Compound & Space group & Case & Theory & Lattice constant a [Å] & Lattice constant c [Å] & Density [g/cm³] & Mean distance to the nearest neighbour [Å] & Shortest distance from Te to its first shell of neighbours [Å] & Longest distance from Te to its first shell of neighbours [Å] \\
\hline
MgCd$_{2}$Te$_{3}$ & P3m1 & +1% isotropic strain within the (0001) plane & PBEsol & 4.630 & 11.10 & 5.095 & 2.805 & 2.791 & 2.825 \\